Q: What does r2SCAN+rVV10 with HSE06 band edges give for I-43d Y2C3(100) on F-43m ZnS(100) (remark: this method failed a lab check: a barrier's change between two metals on one substrate)?
A: The electron Schottky barrier is 1.30 eV and the hole Schottky barrier is 2.10 eV.

Q: What does r2SCAN+rVV10 with HSE06 band edges give for ZnGa2O4(110) covered by NdScO3(001) (remark: 4f levels left out)?
A: The Ev(NdScO3) - Ev(ZnGa2O4) is 0.338 eV and the Ec(NdScO3) - Ec(ZnGa2O4) is 2.04 eV.